First-principles data

[r2SCAN+rVV10] Si0.5Ge0.5(100)-p(2×2) buckled dimers + 13.1 H/nm² (adsorbed on the bare surface), 1.23 nm² cell (remark: a rebuilt layer, which a real surface needn't reach; from a provisional projection; one random arrangement of the alloy): mean ICOHP of the intact back bonds to Ge before the modification (lifted surface Si bonded to 3 H of the added atoms) = -5.03 eV, mean ICOHP of the intact back bonds to Ge after the modification (lifted surface Si bonded to 3 H of the added atoms) = -5.43 eV